First-principles data

Formula & System & Theory & Remark & Result \\
\hline
an O vacancy in a stack of monoclinic HfO2(010) between TiN(001) electrodes & 2.0 Å from the electrode's outer plane at interface 1, at a site bonded to 3 Hf + 1 Ti, 9.4×10¹³ per cm² & LAK & one site in one model & ΔN$_{Bader}$ of the electrode due to the defect (positive for electrons gained) 0.21 \\
substitutional Cl_O in a TiN(111)/o-Hf$_{0.5}$Zr$_{0.5}$O$_2$/TiN(111) stack & interface 1, 1.6 Å from the electrode's outermost plane, site bonded to 3 Ti and 1 Zr, 6.3×10¹³ /cm² & HSE06 hybrid DFT & one site in one model; the defect moves or rebonds away from this site; run without spin & ΔN$_{Bader}$ of the electrode due to the defect (positive for electrons gained) 0.48; chlorine Bader charge -0.94 e \\
interstitial N in a stack of amorphous HfO2 between TaN(001) electrodes with 4.8 more O per nm² & 1.6 Å from the electrode's outer plane at interface 1, 8.0×10¹³ per cm² & LAK & one site in one model & ΔN$_{Bader}$ of the electrode due to the defect (positive for electrons gained) -1.45; nitrogen Bader charge -1.52 e \\
oxygen vacancy in a metal-insulator-metal structure with amorphous Al$_2$O$_3$ and Ru(0001) electrodes & interface 2, 2.2 Å from the electrode's outermost plane, site bonded to 2 Al and 1 Ru, 10.5×10¹³ /cm² & LAK & one site in one model & ΔN$_{Bader}$ of the electrode due to the defect (positive for electrons gained) 1.39 \\
O vacancy in an W(110)–a-SiO$_2$–W(110) sandwich containing 1.8 surplus O atoms per nm² & interface 1, 1.7 Å from the electrode's outermost plane, site bonded to 1 Si and 2 W, 8.8×10¹³ /cm² & HSE06 hybrid DFT & one site in one model & ΔN$_{Bader}$ of the electrode due to the defect (positive for electrons gained) 0.40 \\